DFT results

Compound	Symmetry	System	Functional	Result	measured
hexagonal NiMoN2	P6_3/mmc, #194	compare: mixture	LDA against the same mixture relaxed again	energy above the competing phase assemblage in the local-density approximation 16 meV atom⁻¹	-
Rh2TeO6	Pnnm	-	DFT-r2SCAN	bulk modulus 210 GPa	-
B4 MgO	-	-	r²SCAN, for one domain at 0 K	absolute value of the piezoelectric charge constant d_33 along the c axis 43.6 pC/N	-
Ca3LaRh4	R-3m	-	MS2	formation energy from the elements -0.3 eV/atom	-
monoclinic K2Ti3O7	P2_1/m, #11	temperature: 300	r²SCAN+U	κ_L along c at 300 K (r2SCAN+U, phonon BTE) 2.27 W/m·K	-
triclinic Ca6La6ScGa6Al6Hf6SbO48	P1, #1	-	DFT-r2SCAN	formation energy from the elements -3.3 eV/atom	-
Si2Te3	P6122	-	DFT-HSE06	calculated smallest direct gap 2.70 eV; volumetric mass density 3.80 g cm⁻³; energy relative to the most stable decomposition products -37 meV atom⁻¹	Si2Te3 (hexagonal, P-31c): band gap = 1.89 eV, density = 4.53 g/cm³ (X-ray)
ScNb2MoC3H	R3m	spin-orbit: if heavy	DFT-r2SCAN	logarithmic average phonon frequency ω_log in r2SCAN, including any spin-orbit correction 32.4 meV; clean-limit London penetration depth (r2SCAN, with any spin-orbit correction) 85 nm; r2SCAN superconducting coherence length in the clean limit, including any spin-orbit correction 45 nm; relative spread of the superconducting gap over the Fermi surface (r2SCAN, with any SOC correction) 72 %; r2SCAN λ⟨ω²⟩ with spin-orbit correction where applied 1553 meV²	-
orthorhombic MgSnO2F2	Pmma, #51	-	DFT-r2SCAN	total magnetic moment per atom 0.0 μB/atom	-
PbThMo10Re2Se6S10	P-1	-	DFT-r2SCAN	lattice thermal conductivity along the a axis at 300 K from the Boltzmann transport equation with r2SCAN 1.56 W/m·K; κ_L along b at 300 K (r2SCAN, phonon BTE) 1.41 W/m·K; lattice thermal conductivity along the c axis at 300 K (BTE, r2SCAN) 1.16 W/m·K; phonon mean-free-path at a normalised accumulated thermal conductivity of 0.5 at 300 K (Peierls–Boltzmann equation, r²SCAN) 19.1 nm; direction-averaged phonon thermal conductivity of the isotopically pure crystal at 300 K from the Boltzmann transport equation with r2SCAN 1.40 W/m·K; proportion of heat-carrying phonon scattering due to four-phonon interactions in an r2SCAN BTE calculation at 300 K 12.5 %	-
cubic Ag4CdSn	F-43m, #216	-	DFT-r2SCAN	modulus of rigidity 22 GPa; Young's modulus E 61 GPa	-
Sc4Zr3O12	P-1	-	DFT-HSE06	calculated smallest direct gap 5.87 eV	-